DFT results

Compound  Symmetry  Functional  Interband imaginary permittivity ε″ at 0.5 eV  Interband imaginary permittivity ε″ at 0.75 eV  Interband imaginary permittivity ε″ at 1 eV  Interband imaginary permittivity ε″ at 1.25 eV  Interband imaginary permittivity ε″ at 1.5 eV  Interband imaginary permittivity ε″ at 2 eV
tetragonal Y₂CrAgC  P4/mmm, tetragonal  r2SCAN  19  20  19  16  17  11